With harmonic transition-state theory on r2SCAN+rVV10//rev-vdW-DF2, we obtain for the reaction Ru(CH2CHCH2)2(cod)* → Ru(CH2CHCH2)2* + cod* on Ru(0001) precovered with 7.5 O per nm² (1.59 nm² cell, cod: 1,5-cyclooctadiene) (remark: the same calculation in rev-vdW-DF2 missed its lab check on clean surfaces' barriers; may be too fast, as any rise to the separated fragments isn't counted) a log₁₀ of the forward rate constant k<sub>f</sub> (s⁻¹) at 200 °C of -3.9, a log₁₀ of the forward rate constant k<sub>f</sub> (s⁻¹) at 300 °C of -0.9, a log₁₀ of the forward rate constant k<sub>f</sub> (s⁻¹) at 400 °C of 1.2 and a common logarithm of the reaction probability per surface collision from the gas phase at 300 °C, layer blocking not included of -2.0. Calculations on the reaction Cu(dmap)* → Cu(CH3N(CH2)CH2CH(CH3)O)* + H* on Al/Cu-terminated θ-CuAl2(101) (dmap: 1-dimethylamino-2-propoxide) with harmonic transition-state theory on RPBE//rev-vdW-DF2 yield a log₁₀ of the forward rate constant k<sub>f</sub> (s⁻¹) at 200 °C of -3.0, a log₁₀ of the forward rate constant k<sub>f</sub> (s⁻¹) at 300 °C of -0.1 and a log₁₀ of the forward rate constant k<sub>f</sub> (s⁻¹) at 400 °C of 2.0. With harmonic transition-state theory on rev-vdW-DF2, we obtain for the reaction HCOOH* → HCO* + OH* on Ir(211) precovered with 1.6 (MeCp) per nm² (periodic surface cell of 1.82 square nanometres) (remark: this method missed its lab check on clean surfaces' barriers) a log₁₀ of the forward rate constant k<sub>f</sub> (s⁻¹) at 200 °C of 7.3, a log₁₀ of the forward rate constant k<sub>f</sub> (s⁻¹) at 300 °C of 8.0, a log₁₀ of the forward rate constant k<sub>f</sub> (s⁻¹) at 400 °C of 8.6 and a 300 °C reverse rate constant per site at unit coverages, log10(k/s⁻¹) of 0.5. Calculations on the decomposition of surface-bound MoOF<sub>4</sub> to surface-bound MoF<sub>4</sub> and O on Mo(110) with 14.3 coadsorbed Al atoms per nm² (periodic surface cell of 1.12 square nanometres) with harmonic transition-state theory on rev-vdW-DF2 (remark: this method missed its lab check on clean surfaces' barriers; an adsorbed state may be short-lived; it may split as it lands; the barrier may be far too high, as the path may not begin at the reactant's lowest pose; the barrier may be far too high, as the top wasn't joined to the reactant; no saddle, as the path falls straight to the products; may be too fast, as any rise to the separated fragments isn't counted) yield a log₁₀ of the forward rate constant k<sub>f</sub> (s⁻¹) at 200 °C of 8.0, a log₁₀ of the forward rate constant k<sub>f</sub> (s⁻¹) at 300 °C of 8.7 and a log₁₀ of the forward rate constant k<sub>f</sub> (s⁻¹) at 400 °C of 9.2. Calculations on the reaction Rh(C2H4)2(acac)* → Rh(CH3C(O)CHC(CH2)O)(C2H4)2* + H* on Rh(111) precovered with 7.6 CO per nm² (1.57 nm² cell, acac: acetylacetonate) with harmonic transition-state theory on RPBE//rev-vdW-DF2 (remark: may be too fast, as any rise to the separated fragments isn't counted; the reactant is unbound in this method, so this means little) yield a log₁₀ of the forward rate constant k<sub>f</sub> (s⁻¹) at 200 °C of 6.9, a log₁₀ of the forward rate constant k<sub>f</sub> (s⁻¹) at 300 °C of 7.9 and a log₁₀ of the forward rate constant k<sub>f</sub> (s⁻¹) at 400 °C of 8.7. With harmonic transition-state theory on RPBE//rev-vdW-DF2, we obtain for the reaction Al(iPr-amd)(C2H5)* → Al(C2H5)* + iPr-amd* on Al-terminated NiAl(100) (iPr-amd: N,N'-diisopropylacetamidinate) (remark: DFT didn't follow the whole path) a log₁₀ of the forward rate constant k<sub>f</sub> (s⁻¹) at 200 °C of 5.1, a log₁₀ of the forward rate constant k<sub>f</sub> (s⁻¹) at 300 °C of 6.6, a log₁₀ of the forward rate constant k<sub>f</sub> (s⁻¹) at 400 °C of 7.6 and a 300 °C reverse rate constant per site at unit coverages, log10(k/s⁻¹) of -6.1. Calculations on the reaction HfCpCl2* → HfCl2* + (Cp)* on Si-terminated HfSi(210) (axes b < c < a) with harmonic transition-state theory on optB88-vdW//rev-vdW-DF2 (remark: the same calculation in rev-vdW-DF2 missed its lab check on barriers; DFT didn't follow the whole path) yield a log₁₀ of the forward rate constant k<sub>f</sub> (s⁻¹) at 200 °C of -1.1, a log₁₀ of the forward rate constant k<sub>f</sub> (s⁻¹) at 300 °C of 1.5, a log₁₀ of the forward rate constant k<sub>f</sub> (s⁻¹) at 400 °C of 3.2 and a 300 °C reverse rate constant per site at unit coverages, log10(k/s⁻¹) of 8.7. With harmonic transition-state theory on rev-vdW-DF2, we obtain for the dissociation of Ni(CH<sub>2</sub>CHCH<sub>2</sub>)<sub>2</sub>* into Ni(CH<sub>2</sub>CHCH<sub>2</sub>)(CH<sub>2</sub>CHCH)* and H* on the Si-terminated NiSi<sub>2</sub>(111) surface precovered with 15.6 Si atoms/nm² (periodic surface cell of 1.15 square nanometres) (remark: this method missed its lab check on clean surfaces' barriers; the surface itself rearranges; the layer rearranges into a higher form than its reference, and a lower one may exist; may be too fast, as any rise to the separated fragments isn't counted) a log₁₀ of the forward rate constant k<sub>f</sub> (s⁻¹) at 200 °C of 1.7, a log₁₀ of the forward rate constant k<sub>f</sub> (s⁻¹) at 300 °C of 3.7, a log₁₀ of the forward rate constant k<sub>f</sub> (s⁻¹) at 400 °C of 5.1 and a log₁₀ of the surface reaction probability per collision from the gas phase at 300 °C of 0.0. Calculations on decomposition of adsorbed RuH(PF<sub>3</sub>)<sub>4</sub> to adsorbed RuH(PF<sub>3</sub>)<sub>3</sub> and adsorbed PF<sub>3</sub> on Al/Ru-terminated RuAl(110) with harmonic transition-state theory on rev-vdW-DF2 (remark: this method missed its lab check on barriers; a lower path, on which other bonds change too, may exist) yield a log₁₀ of the forward rate constant k<sub>f</sub> (s⁻¹) at 200 °C of 10.0, a log₁₀ of the forward rate constant k<sub>f</sub> (s⁻¹) at 300 °C of 10.7, a log₁₀ of the forward rate constant k<sub>f</sub> (s⁻¹) at 400 °C of 11.2 and a 300 °C reverse rate constant per site at unit coverages, log10(k/s⁻¹) of -0.3. With harmonic transition-state theory on r2SCAN+rVV10//rev-vdW-DF2, we obtain for the reaction H2* + Br* → HBr* + H* on Si-terminated Mo5Si3(110) (remark: the same calculation in rev-vdW-DF2 missed its lab check on barriers; DFT didn't follow the whole path) a 200 °C forward rate constant per site at unit coverages, log10(k/s⁻¹) of -6.0, a 300 °C forward rate constant per site at unit coverages, log10(k/s⁻¹) of -3.3, a 400 °C forward rate constant per site at unit coverages, log10(k/s⁻¹) of -1.5 and a 300 °C reverse rate constant per site at unit coverages, log10(k/s⁻¹) of 7.5. With harmonic transition-state theory on optB88-vdW//rev-vdW-DF2, we obtain for the reaction Al(MeCp)(CH3)2* → Al(CH3)2* + (MeCp)* on Al-terminated D023-ZrAl3(110) (remark: the same calculation in rev-vdW-DF2 missed its lab check on barriers; no saddle, as the path falls straight to the products) a log₁₀ of the forward rate constant k<sub>f</sub> (s⁻¹) at 200 °C of 11.8, a log₁₀ of the forward rate constant k<sub>f</sub> (s⁻¹) at 300 °C of 12.0, a log₁₀ of the forward rate constant k<sub>f</sub> (s⁻¹) at 400 °C of 12.1, a 300 °C reverse rate constant per site at unit coverages, log10(k/s⁻¹) of 8.4 and a log₁₀ of the surface reaction probability per collision from the gas phase at 300 °C of 0.0. With harmonic transition-state theory on optB88-vdW//rev-vdW-DF2, we obtain for the reaction MoCp2* → Mo(Cp)* + (Cp)* on Si-terminated Mo3Si(110) (remark: the same calculation in rev-vdW-DF2 missed its lab check on barriers; an adsorbate's ring lies on the surface, and has nearly left its metal) a log₁₀ of the forward rate constant k<sub>f</sub> (s⁻¹) at 200 °C of 12.0, a log₁₀ of the forward rate constant k<sub>f</sub> (s⁻¹) at 300 °C of 12.2 and a log₁₀ of the forward rate constant k<sub>f</sub> (s⁻¹) at 400 °C of 12.4. With harmonic transition-state theory on optB88-vdW//rev-vdW-DF2, we obtain for the reaction Mo(NH2)(PF3)2* → Mo(PF3)2* + NH2* on Mo/N-terminated β-Mo2N(001) (remark: the same calculation in rev-vdW-DF2 missed its lab check on barriers) a log₁₀ of the forward rate constant k<sub>f</sub> (s⁻¹) at 200 °C of 5.5, a log₁₀ of the forward rate constant k<sub>f</sub> (s⁻¹) at 300 °C of 6.9, a log₁₀ of the forward rate constant k<sub>f</sub> (s⁻¹) at 400 °C of 7.9 and a 300 °C reverse rate constant per site at unit coverages, log10(k/s⁻¹) of 8.6. Calculations on the reaction Rh(PF3)* → Rh* + PF3* on Al/Rh-terminated RhAl(110) precovered with 11.9 Al per nm² (periodic surface cell of 1.01 square nanometres) with harmonic transition-state theory on optB88-vdW//rev-vdW-DF2 (remark: the same calculation in rev-vdW-DF2 missed its lab check on clean surfaces' barriers) yield a log₁₀ of the forward rate constant k<sub>f</sub> (s⁻¹) at 200 °C of 7.0, a log₁₀ of the forward rate constant k<sub>f</sub> (s⁻¹) at 300 °C of 8.1, a log₁₀ of the forward rate constant k<sub>f</sub> (s⁻¹) at 400 °C of 8.9 and a 300 °C reverse rate constant per site at unit coverages, log10(k/s⁻¹) of 11.8. With harmonic transition-state theory on RPBE//rev-vdW-DF2, we obtain for SiH<sub>2</sub>I<sub>2</sub>* dissociation to SiHI<sub>2</sub>* + H* on the (111) face of Si-terminated CoSi<sub>2</sub> carrying 0.7 diisopropyl-diazabutadiene per nm² (1.49 nm² cell, iPr-dad: 1,4-diisopropyl-1,4-diazabutadiene) (remark: the saddle is mainly another motion than the bond's breaking; the reactant is unbound in this method, so this means little) a log₁₀ of the forward rate constant k<sub>f</sub> (s⁻¹) at 200 °C of 8.7, a log₁₀ of the forward rate constant k<sub>f</sub> (s⁻¹) at 300 °C of 9.3 and a log₁₀ of the forward rate constant k<sub>f</sub> (s⁻¹) at 400 °C of 9.7. With harmonic transition-state theory on r2SCAN+rVV10//rev-vdW-DF2, we obtain for the reaction Co(acac)2* → Co(CH3C(O)CHC(CH2)O)(acac)* + H* on Co/Si-terminated CoSi(100) precovered with 6.4 Cl per nm² (1.56 nm² cell, acac: acetylacetonate) (remark: the same calculation in rev-vdW-DF2 missed its lab check on clean surfaces' barriers; the energy of spin polarization is rev-vdW-DF2's; the slab's lower magnetic state isn't used; may be too fast, as any rise to the separated fragments isn't counted; may be off by tenths of an eV, from the treatment of spin; may be bound too weakly, as this method favours another spin) a log₁₀ of the forward rate constant k<sub>f</sub> (s⁻¹) at 200 °C of -1.4, a log₁₀ of the forward rate constant k<sub>f</sub> (s⁻¹) at 300 °C of 0.8 and a log₁₀ of the forward rate constant k<sub>f</sub> (s⁻¹) at 400 °C of 2.4.